How well do first-principles methods describe rock-salt CsCl (Fm-3m)?

Density: calculated: r2SCAN+rVV10 3.37 g/cm³; optB86b-vdW 3.38 g/cm³; DFT-PBEsol 3.405 g/cm³; DFT (r2SCAN) 3.25 g/cm³; rev-vdW-DF2 3.36 g/cm³; DFT-PBE 3.16 g/cm³ | measured: 3.23 g/cm³ (halite type, high-temperature phase)